First-principles data

Cu3AlTe4 in P-43m, no. 215, Sn-for-Al substitution, 1 of 4 replaced by r2SCAN+rVV10 => near-Fermi-level density of states (DOS, window half-width ≈ 0.4 eV) 0.448 states/eV per atom
BaMoSbO6 in P312, no. 149, neutral interstitial Ba, simulation box of 27 atoms by r2SCAN meta-GGA => maximum atomic displacement in the host lattice 1.502 Å
Mo2STe3 in P-6m2, no. 187, neutral interstitial S, 48-atom supercell, referenced to the pure elements by r2SCAN+rVV10 (remark: doubtful: the cells may differ in a second way, such as a distortion that only some of them made, so their differences needn't come from the stated change) => formation energy E_f 1.66 eV
AgOF (010) in C2/m, no. 12, 7.2 Å thick by r2SCAN+D3(BJ) (remark: doubtful: the cell's symmetry or starting geometry may have kept it from a lower structure) => vacuum work function 5.39 eV
Y5GaAl4 (101) in P4/mmm, no. 123, 10.5 Å thick by r2SCAN meta-GGA => average nearest-neighbor distance 3.040 Å, film thickness measured between the outermost atomic centers 9.496 Å, minimum distance between any two atoms 2.939 Å
BaSr2Pd in Cmcm, no. 63 by MACE-MPA-0 (machine-learned potential) (remark: without LO-TO splitting) => highest Γ-point phonon frequency 114 cm⁻¹
PtNiAl2 in I-4m2, neutral Ni vacancy, 36-atom cell by DFT-LDA => near-Fermi-level density of states (DOS, window half-width ≈ 0.4 eV) 0.270 states/eV per atom
Cu3AsS4 in I-42m, Te substituting for As, 1 in 5 by TM (remark: doubtful: it includes the strain energy of another functional's geometry) => substitution energy E_sub 1.15 eV
FrLi2As (010) in Pmmn, no. 59, 17.6 Å thick by HSE06 hybrid DFT => E_vac − E_CBM 1.84 eV
Sn3Ge5Se5Te3 in Cm, no. 8 by HSE06 hybrid DFT => computed width of the largest electronic gap close to E_F 0.967 eV, computed energy gap between occupied and unoccupied states 0.967 eV
NbMn2 Laves phase (10-10), 12.4 Å thick by DFT-LDA (remark: doubtful: it includes the strain energy of another functional's geometry) => surface energy σ 3.63 J m⁻²
CoPt3 in I4/mmm, no. 139 by GGA-PBEsol => near-Fermi-level density of states (DOS, window half-width ≈ 0.2 eV) 1.269 states/eV per atom, average band velocity magnitude at E_F 3.217 10⁵ m/s, DOS spin polarization near E_F -19.72 %, shear modulus (VRH average) 103.2 GPa, aggregate Young's modulus Y (VRH) 274.2 GPa, C11 360.0 GPa